First-principles data

compound; space group; case; functional; remark; result
Pt3FeCo4; I4/mmm; +3% (001) biaxial strain; EAM (force field); -; "strain energy 4.520 meV/atom; mean in-plane stress σ∥ (positive = tensile) 1.525 GPa"
InSc7N8; P2/m; -2.4% strain applied along the [001] axis; PET-OMAD-S (machine-learned potential); -; "strain energy 7.607 meV/atom; stress along the uniaxial loading direction (positive for tension) -8.862 GPa"
Hg2Cd4SeS5; P3m1; +1.5% (11-20) biaxial strain; r2SCAN; -; "strain energy 3.095 meV/atom; mean in-plane stress σ∥ (positive = tensile) 1.269 GPa"
SiGe; R-3m; -0.75% (0001) biaxial strain; GFN1-xTB (tight binding); -; "strain energy 1.381 meV/atom; mean in-plane stress σ∥ (positive = tensile) -1.289 GPa"
GeSSe; P3m1; -2.4% (0001) biaxial strain, out-of-plane dimension fixed; RPBE+D3; -; "strain energy 13.32 meV/atom; mean in-plane stress σ∥ (positive = tensile) -4.126 GPa"
trigonal Te; P3221; +3.6% strain applied along the [0001] axis; LDA; -; "strain energy 7.618 meV/atom; stress along the uniaxial loading direction (positive for tension) 2.255 GPa"
FeMgO2; R-3m; +1% strain applied along the [1-100] axis; PET-OMat-S (machine-learned potential); -; "strain energy 0.097 meV/atom; stress along the uniaxial loading direction (positive for tension) 1.222 GPa"
CdZnLi2P2; P-4m2; -1% strain applied along the [100] axis; PBE; -; "strain energy 0.608 meV/atom; stress along the uniaxial loading direction (positive for tension) -1.069 GPa"
RbC8; P6/mmm; -1.5% biaxial strain in the (0001) plane; PBEsol; -; "strain energy 12.77 meV/atom; mean in-plane stress σ∥ (positive = tensile) -10.65 GPa"
BN; Fmm2; -3.6% biaxial strain in the (010) plane; LDA; -; "strain energy 87.67 meV/atom; mean in-plane stress σ∥ (positive = tensile) -48.32 GPa"
Al2GaBP4; Pm; -1% (001) biaxial strain; MACE-MPA-0 (machine-learned potential); -; "strain energy 1.367 meV/atom; mean in-plane stress σ∥ (positive = tensile) -1.187 GPa"
tetragonal GeO2; -; shear strain of +6.75% between the [100] and [001] directions; LDA; -; "strain energy 18.46 meV/atom; shear stress 9.175 GPa"
MoW2TaP4; Pmm2; +2% strain applied along the [100] axis; SevenNet-0 (machine-learned potential); -; "strain energy 2.165 meV/atom; stress along the uniaxial loading direction (positive for tension) 2.306 GPa"
Sn2Ge3Si3; Pm; -2.4% (001) biaxial strain; GFN1-xTB (tight binding); doubtful: this method may have relaxed the cell to another structure than the given one; "strain energy 8.437 meV/atom; mean in-plane stress σ∥ (positive = tensile) 0.693 GPa"
CsRbCd2F6; Fm-3m; -1% uniaxial strain along [111]; PET-OMat-S (machine-learned potential); -; "strain energy 0.300 meV/atom; stress along the uniaxial loading direction (positive for tension) -0.511 GPa"
MoSnS4; P-6m2; -2.4% (0001) biaxial strain; rev-vdW-DF2; doubtful; strain energy 17.90 meV/atom
Ti2Hf2S4TeSe3; -; two-dimensional crystal, uniaxially strained by +1.5% along a shortest lattice vector; r2SCAN; -; "strain energy 1.668 meV/atom; uniaxial stress (tension positive) 1.006 N/m"
Sn2Si3; Cm; +2% biaxial strain in the (001) plane, other dimensions held; PET-OMat-S (machine-learned potential); -; "strain energy 8.608 meV/atom; mean in-plane stress σ∥ (positive = tensile) 2.522 GPa"
InGaP2; P3m1; +5.4% shear strain between [1-100] and [11-20]; PBE; -; "strain energy 8.187 meV/atom; shear stress 2.018 GPa"
KH2PO3S; Cm; +2% (100) biaxial strain; PBEsol; -; "strain energy 0.955 meV/atom; mean in-plane stress σ∥ (positive = tensile) 0.713 GPa"
NiAs-type TiAs; P63/mmc; +1.6% (0001) biaxial strain; PET-MAD-S 1.6 (machine-learned potential); -; "strain energy 5.862 meV/atom; mean in-plane stress σ∥ (positive = tensile) 3.205 GPa"
ZrGeSi4N8; Pm; -2.4% biaxial strain in the (001) plane; MACE-MPA-0 (machine-learned potential); -; "strain energy 13.33 meV/atom; mean in-plane stress σ∥ (positive = tensile) -7.747 GPa"
ZrHfSr2O6; P4/mbm; +2.4% (001) biaxial strain, out-of-plane dimension fixed; PBE; -; "strain energy 15.17 meV/atom; mean in-plane stress σ∥ (positive = tensile) 7.125 GPa"
TaTiBa2O6; P4/mmm; +2.4% strain applied along the [001] axis; PET-OMat-S (machine-learned potential); -; "strain energy 4.694 meV/atom; stress along the uniaxial loading direction (positive for tension) 4.410 GPa"